formula, space group, system, method, remark, result
B_Si point defect near the Si3N4/Si(001) interface, -, 9.3 Å from interface 1 on the Si side, DFT-HSE06, one site in one model; shallow levels aren't counted, Fermi-level-independent charge state within the band gap of Si -1 e
Mo, Im-3m, "silver atoms randomly occupying molybdenum lattice sites, 3.0 defects per 100 lattice sites", DFT-PBEsol, -, typical nearest-neighbor distance d(Ag–Ag) 5.31 Å; typical shortest Ag–Mo distance for each Ag atom 2.76 Å; typical nearest-neighbor distance d(Mo–Mo) 2.68 Å
vapor-phase conversion of TiH2I2 and BH3 into TiH3I and BH2I by exchange of ligands, -, -, collision-limit rate theory on ωB97M-V//ωB97X-D3(BJ), "not checked against measurements; no saddle was found, and the real rate may be far lower; the pair may be trapped as a complex", "log10 per-collision reaction probability (upper bound, 100 °C, high-pressure limit) -15.8; log10 per-collision reaction probability (upper bound, 200 °C, high-pressure limit) -12.4; log10 per-collision reaction probability (upper bound, 300 °C, high-pressure limit) -10.1; log10 per-collision reaction probability (upper bound, 400 °C, high-pressure limit) -8.5"
heavily doped Si (Fd-3m) with Mg substituting for 0.781% of the host atoms (3.9×10²⁰ cm⁻³), -, "host at its undoped r2SCAN lattice constants, with an ordered array of neutral impurities", DFT-r2SCAN, not checked against measurements, calculated energy gap change attributable purely to doping-induced lattice strain 0.007 eV
gaseous SnMe3(NiPr2), -, name: (diisopropylamido)trimethyltin, G0W0@ωB97X-D3(BJ)//ωB97X-D3(BJ), -, "ionization energy of occupied level 1, counted from the highest, degenerate levels grouped 7.6 eV"
amorphous In-Ga oxide (In:Ga = 2:1), -, "O atom (neighbours In at 2.09 Å (which has 5 O), In at 2.11 Å (6 O), In at 2.28 Å (6 O), In at 2.46 Å (6 O)), defect-free, quenched sample 6", DFT-r2SCAN, not checked against measurements; a learned potential made the glass, initial-state O 1s core-level binding energy shift relative to the O average in the defect-free film -0.41 eV
Cl-terminated Si0.5Ge0.5(100)-(2×1) (one Cl per dimer atom), -, "C atom (in C8H24HfN4; bonded to 3 H and N; C-N 1.44 Å; one of 6 alike) of reacted Hf(NMe2)4 (turned into C8H24ClHfN4 (with Cl from the slab, on Si)), areal coverage of 0.82 per square nanometer", r²SCAN+rVV10, one random arrangement of the alloy; other products may be lower, shortest C–H bond length 1.09 Å; maximum C–H bond length 1.10 Å; z − z(top heavy atom of the adsorbate-free surface) 3.5 Å
exchange reaction GaF3(g) + Al(N(CH3)2)3(g) → Ga(N(CH3)2)F2(g) + Al(N(CH3)2)2F(g), -, -, ωB97X-D3(BJ), -, "r(Ga–F) of the reacting bond in the first reactant 1.73 Å; first-reactant Mayer bond order for the Ga–F bond that undergoes reaction 1.06; q(Ga) (Hirshfeld, reactant 1) 0.83 e; second reactant's reacting Al–N bond length 1.78 Å; Mayer's bond order for the reacting aluminum-nitrogen bond in the second-listed reactant 1.11; Hirshfeld charge on Al in the second reactant 0.58 e"
Si vacancy near the HfSiO4/Si(001) interface, -, "in Si, d = 8.6 Å from interface 1 (top Si(001) face/HfSiO4), site CN = 4 (Si)", HISS, one site in one model; one charge is only metastable; a nearby site is lower; a lower state of another sort isn't counted; the same calculation in HSE06 missed its lab check, "ε(+2/+1) − E_VBM, Si -0.12 eV"
ZrSiO4, I41/amd, "N on O's site next to P on Si's site, in its lowest form at each charge", DD-r²SCAN, not checked against measurements, "Ω_rel for q = +1 with E_F at the valence-band maximum 0.6 Å^3; ΔV_rel (q = +1, E_F = E_C) 4.9 Å^3"
pristine (-111) facet of m-HfO2, -, "surface Hf atom (bonded to 6 O, and to Cl of the adsorbate; 1.4 Å below the adsorbate-free surface's top heavy atom; one of 4 alike) beside reacted WCl6 (split into Cl5W (on Hf and O) and Cl (on Hf)), areal coverage of 0.76 per square nanometer", PBEsol ΔSCF on r²SCAN+rVV10 geometries, "its lab check passed, but had no case like this; other products may be lower; less sure for a transition metal in a compound", Hf 4f7/2 chemical shift referenced to the substrate's own Hf 4f7/2 line -0.06 eV
HfO4Zr, Pc, "yttrium–tantalum defect pair (YZr–TaHf), polar orthorhombic phase, Hf and Zr in alternate (001) planes, charge -1, spin 1/2, about C1 symmetry, nucleus: Zr with 7 O at 2.05 to 2.25 Å, 3.46 Å from the atom with the most spin", PBEsol on HSE06 geometries, -, local spin population from Voronoi analysis 0.024 electrons
bare Au(111), -, "ordered monolayer of the phosphonic acid C11H25O3P (R-PO(OH)2 → RPO3H* + ½ H2, R = undecyl), 4.58 molecules per nm², 1 per cell", optB88-vdW on rev-vdW-DF2 geometries, not checked against measurements; noisy by about 0.05 eV; without the herringbone reconstruction, work function Φ of the uncoated substrate 5.46 eV
AlOs, Pm-3m, "substitutional scandium impurity at the osmium site (ScOs), chemical potentials bounded by the elemental phases or spontaneous vacancy formation, competing compounds not considered", RPBE on r²SCAN geometries, not checked against measurements, dissolution energy of Sc from bulk Sc (Os-rich) 0.13 eV; dissolution energy of Sc from bulk Sc (Al-rich) -0.59 eV
clean Co(0001), -, "surface Co atom (bonded to 9 Co, and to Cl and W of the adsorbate; level with the adsorbate-free surface's top heavy atom; one of 3 alike) beside the adsorbed product of the step WCl5 → WCl4* + Cl*, areal coverage of 1.19 per square nanometer", r²SCAN on r²SCAN+rVV10 geometries, the program warned about the relaxation's electronic state; the product may have lower forms, "Bader atomic charge q(Co) in the electronic ground state 0.06 e; Bader atomic charge q(Co) in the core-hole final state, hole charge counted -0.04 e; local spin moment m_s(Co) in the ground state 1.74 Bohr magnetons; local spin moment of Co in the presence of the core hole 0.44 Bohr magnetons"
Ti5Si3, P63/mcm, "In migration by the vacancy mechanism, on Ti's site, paired with a vacancy of Ti", DFT-r2SCAN, not checked against measurements, impurity–vacancy binding energy (positive if attractive) 0.30 eV
InGaZnO4 (R3m) with I on 2.78% of the O sites (1.4×10²¹ cm⁻³), -, "crystal with Ga and Zn in separate layers, periodic array of neutral dopants, site beside 1 Ga and 3 Zn, at the undoped r2SCAN lattice, no spin-orbit coupling", DFT-r2SCAN, the same calculation in HSE06 missed its lab check, "m*_opt ∥ c (undoped host, rigid bands, same n) 0.519 mₑ; optical effective mass for E ⊥ c (pure host, rigid bands, equal electron count) 0.444 mₑ"
SiO2/GaN structure with polar interfaces, -, "O atom (bonded to 1 H at 0.97 Å, 1 Si at 1.70 Å and 1 Ga at 1.94 Å; bonded to the added H; 1.1 Å into the amorphous SiO2 from the interface at the Ga face (0001) of GaN) at an O vacancy with added H (charge +3; 1.6 Å into the amorphous SiO2 from the interface at the Ga face (0001) of GaN) in a stack", PBEsol ΔSCF on HSE06 geometries, atoms' shifts narrowly missed their lab check; one small model of the interface; atoms move off their sites; the passivant doesn't stay bonded at the defect, defect-induced shift in the O 1s binding energy of the same atom 4.29 eV; initial-state contribution to the O 1s core-level shift relative to the same atom without the defect 3.85 eV; core-hole screening contribution to the O 1s shift with respect to the same atom in the absence of the defect 0.44 eV
6-atom Sn nucleus on a substrate-free MoS2 monolayer with one S vacancy for every 16 top S sites, -, "adsorption only, no surface reaction", rev-vdW-DF2, the same calculation in r2SCAN+rVV10 missed its lab check; the flat form isn't level, energy of the heaped or upright form relative to the flat-lying form -0.80 eV
CMo, P-6m2, "vacancy-mediated migration of iron, substitutional on the Mo site, paired with V_Mo", optB86b-vdW on r²SCAN geometries, the same calculation in r2SCAN missed its lab check, extrinsic diffusion activation energy (fixed vacancy concentration) 2.98 eV
amorphous Al3O3N network, -, "one Kr atom, site of lowest insertion energy in one supercell, nearest atom of the unperturbed glass 1.05 Å from its center, tightest contact Kr–Al 2.58 Å", PBE0-D3(BJ) on r²SCAN+rVV10 geometries, not checked against measurements; a learned potential made the glass; bonds of the glass change, energy of solution from the gas phase (negative if energetically favourable) 1.90 eV
an Al vacancy near the interface of pseudomorphic Al0.25Ga0.75N on GaN(0001), -, "6.1 Å into the Al0.25Ga0.75N from interface 2, the N face, (000-1), of GaN against Al0.25Ga0.75N, at a site bonded to 4 N", DFT-HSE06, one site in one model; the defect moves or rebonds away from this site; this method missed its lab check, effective U for charge state +3 0.96 eV
diamond(100)(2×1) with each dimer atom capped by one H, -, "etch step (*C)2(*CH)CH + OH(g) → (*C)2(*CH)C• + H2O(g) (OH• taking H), 1.01 nm² supercell", HSE06-D3(BJ)//r²SCAN+rVV10 with a ωB97M-V cluster correction, not checked against measurements, "reactant adsorption energy before reaction (negative means binding) -0.13 eV; energy change of reaction, separated reactants to products after desorption -0.55 eV; reaction energy from the separated reactants to the adsorbed products, before desorption -0.84 eV; reaction energy of the product desorption step 0.29 eV"
GaInO4Zn, P2/m, "vacancy–magnesium defect pair (VZn–MgZn), ordered cation arrangement, net magnetization 1 μB (q = +1), 0 μB (q = 0)", HISS, one charge is never the lowest (negative U); such values missed their lab check, "E_em^vert (e⁻ capture, initial q = +1) 0.49 eV; vertical defect-to-conduction-band transition energy, initial charge 0 3.78 eV; vertical emission energy for radiative hole capture at charge state 0 0.26 eV; Franck-Condon photoionization energy for hole release from charge +1 3.56 eV"
clean anatase TiO2(101), -, "reaction SiH(NMe2)3 → SiH(NMe2)2* + NMe2* (dissociative adsorption), cell area 1.16 nm²", r²SCAN+rVV10, -, length of the newly formed Si–O bond in the product 1.66 Å; length of the newly formed N–Ti bond in the product 1.90 Å
α-cristobalite SiO2(101) with 4.9 single silanols per nm², -, "reaction O-SiH(NMe2)(OH)* + H2O → O-SiH(OH)2* + HNMe2 (co-reactant's ligand exchange; following O-H* + SiH(NMe2)3 → O-SiH(NMe2)2* + HNMe2 and then O-SiH(NMe2)2* + H2O → O-SiH(NMe2)(OH)* + HNMe2; the grafted Si is bonded to one O of the surface), 1.63 nm² cell", rev-vdW-DF2//r²SCAN+rVV10, "r2SCAN+rVV10 missed its lab check on barriers; a higher saddle may lie on the way; the path ends above the lowest product, and the step's own rise may be far lower", "overall activation energy (maximum energy increase from any state to any later state, including desorption) 0.92 eV"
4H-CSi, P6_3mc, "substitutional barium impurity at the carbon site (BaC), 4H, C(h) site, charge state +2, 2 unpaired electrons, free-carrier scattering neglected, directionally averaged", HSE06 (partly with r²SCAN force constants) + T-matrix and Boltzmann transport, "the same calculation in r2SCAN missed its lab check on dopants that give free carriers; the defect's scattering is probably a little low; leaves out scattering by the defect's spin or reorientation; from a small supercell, whose images affect the defect strongly", lattice thermal conductivity at room temperature for a defect concentration of 1 × 10¹⁷ cm⁻³ 467 W/(m·K); lattice thermal conductivity at room temperature for a defect concentration of 1 × 10¹⁸ cm⁻³ 441 W/(m·K); κ_L at room temperature with 1 × 10¹⁹ defects/cm³ 334 W/(m·K); κ_L at room temperature with 1 × 10²⁰ defects/cm³ 134 W/(m·K)
an intermediate of the gas-phase ligand exchange MoF5 + AlI3 → MoF4I + AlFI2, -, "doublet, with both the old and the new bonds", r²SCAN-D4//ωB97X-D3(BJ), not checked against measurements, "enthalpy minus the summed enthalpies of the isolated reactants, all at 298 K -138.2 kJ mol⁻¹"
clean Ag(111), -, "ordered monolayer of the phosphonic acid C2H7O3P (R-PO(OH)2 → RPO3H* + ½ H2, R = ethyl), grafting density 4.63 molecules/nm², 1 per simulation cell", rev-vdW-DF2, not checked against measurements, SAM formation energy per molecule vs the unfunctionalized surface and gas-phase precursor (negative if exothermic) -1.13 eV; grafting energy per unit area from the vapour onto the ungrafted surface (negative = favourable) -5.2 eV/nm²; work function Φ of the uncoated substrate 4.77 eV
amorphous GeSe2 network, -, "reaction Ge-Se + NH3 → Ge-NH2 + H-Se of one molecule with one Ge-Se bond, one bond chosen as representative, 2.35 Å long, coordination 4 Se at the attacked Ge and 2 Ge at the leaving Se, angle at that Se 107°", transition-state theory on r²SCAN+rVV10, not checked against measurements; a learned potential made the glass; may be several orders of magnitude too high; the highest of 2 saddles; no tunnelling or back reaction, "log10 rate coefficient (s⁻¹, molecule already at the bond, 25 °C) -7.4; log10 of the reaction rate per bond in s⁻¹ at 25 °C, in equilibrium with the gas at 1 bar -13.7"
amorphous indium-gallium oxide (3:1 In:Ga), -, "O atom (bonded to 3 In and 1 Ga; to 2 In and 1 Ga without the defect; 3.97 Å from the defect) at interstitial H (charge -1; as H on metal; nearest metals In at 1.8 Å, Ga at 2.1 Å, In at 2.7 Å, In at 2.9 Å and In at 3.3 Å)", LAK on r²SCAN geometries, such values missed their lab check; a learned potential made the glass; usually not the lowest form at this charge, oxygen-17 quadrupolar coupling C_Q 3.25 MHz
inward migration of N at the Al3Ta(110) surface with Al termination, -, "weakest-bound of 3 N adatoms per supercell (4.3 atoms/nm²), from its preferred subsurface site in the top 2.15 Å to its preferred site 2.15 to 5 Å below the surface, others still adsorbed", RPBE on rescaled rev-vdW-DF2 geometries, not checked against measurements, ZPE-uncorrected overall barrier 1.53 eV